DFT results

When [Al(NO3)(H2O)5]2+ in water (octahedral, singlet, ligand bound by 1 O; ligand, in any protonation state: nitrate) is calculated with B3LYP-D4/C-PCM with no outer waters, the bond length from Al to the ligand's O is 1.908 Å, the shortest bond length from Al to water is 1.892 Å and the longest bond length from Al to water is 1.911 Å.

We ran B3LYP-D4/C-PCM with no outer waters on [Al(HCO3)(OH)(H2O)4]⁺(aq) (octahedral, singlet, ligand bound by 1 O, protonated at O; ligand, in any protonation state: carbonate) and found that its bond length from Al to the ligand's O is 1.877 Å, its bond length from Al to hydroxide is 1.773 Å, its shortest bond length from Al to water is 1.948 Å and its longest bond length from Al to water is 1.975 Å.